Calculated properties

LAK on r2SCAN geometries gives an O atom (bonded to 3 Ga; to 3 Ga and 1 Zn without the defect; 2.51 Å from the defect) at interstitial H (charge -1; as H on metal; nearest metals Zn at 1.6 Å, Ga at 1.8 Å, Zn at 2.8 Å, Zn at 2.9 Å and Ga at 2.9 Å) in In-Ga-Zn oxide (amorphous, 1:3:2 metal atomic ratio) (remark: such values missed their lab check; a learned potential made the glass; usually not the lowest form at this charge) a ¹⁷O C_Q of 5.06 MHz.
r2SCAN on r2SCAN+rVV10 geometries gives a C atom (in C7H9Ru; bonded to 2 H and 2 C) of the adsorbed product of the step O-H* + Ru(EtCp)(dmpd) → O-Ru(EtCp)* + Hdmpd (dmpd = 2,4-dimethylpentadienyl) on α-cristobalite SiO2(101) with 4.9 single silanols per nm² (coverage 0.61 per nm²) (remark: the product may have lower forms) a Bader charge on C in the ground state of 0.06 e, a Bader charge on core-ionised C, counting the hole's positive charge of -1.10 e and an adsorbate's uptake of Bader electrons in response to core ionisation (overstates the charge transfer) of 0.09.
LAK on r2SCAN geometries gives an O atom (bonded to 4 In at 2.07 to 2.28 Å) in amorphous InZnO_x (In/Zn = 5/1) (defect-free, quenched sample 2) (remark: such values missed their lab check; a learned potential made the glass) a ¹⁷O C_Q of 3.58 MHz.
ωB97M-V//ωB97X-D3(BJ) gives the gas-phase dissociation NiH(acac) → NiH + acac (acac: acetylacetonato) (remark: not checked against measurements) a dissociation energy at 0 K of 3.45 eV.
ωB97M-V//r2SCAN+rVV10 predicts that the reaction Ga* + F* + HCl(g) → GaCl* + HF(g) at a top Ga atom (originally bonded to 3 N and 3 F) on GaN(0001), with three F for every four top Ga atoms (1.40 nm² cell) (remark: not checked against measurements; the polar slab has an unscreened field) has an energy change on ligand uptake of -0.47 eV.
ωB97M-V//ωB97X-D3(BJ) predicts that cleavage of the FeI$_2$–CO bond in gas-phase FeI$_2$(CO) (remark: not checked against measurements) has a dissociation energy at 0 K of 0.52 eV.
optB88-vdW//r2SCAN+rVV10 gives the reaction Ru(EtCp)(dmpd) → Ru(dmpd)* + EtCp* (Ru(EtCp)(dmpd) = (2,4-dimethylpentadienyl)(ethylcyclopentadienyl)ruthenium) on clean Cu(111) (0.88 nm² cell) (remark: r2SCAN+rVV10 missed its lab check on barriers; crowded by its periodic images; the saddle covers only part of the step) a ΔE‡ (from the adsorbed state) of 1.50 eV and an E$_{TS}$ relative to the separated reactants of 0.34 eV.
HSE06 + Boltzmann transport with a constant relaxation time gives LaPdSb in P6$_3$/mmc (r2SCAN structure) (remark: the same calculation in r2SCAN missed its lab check on Hall coefficients for a constant mean free path; without dispersion, so weakly bound layers or chains may lie too far apart; its Fermi surface is small, so slight doping could change this greatly; so anisotropic that a polycrystal's value can lie far from the mean) an ordinary Hall coefficient R$_0$ at 295 K in a weak field parallel to a (negative for electron-like carriers) of 266 ×10⁻¹⁰ m³/C, an initial slope dρ_H/dB of the ordinary Hall resistivity at 295 K for B ∥ c (negative if electron-like) of 277 ×10⁻¹⁰ m³/C and a directionally averaged low-field Hall coefficient R$_0$ at T = 295 K of 270 ×10⁻¹⁰ m³/C.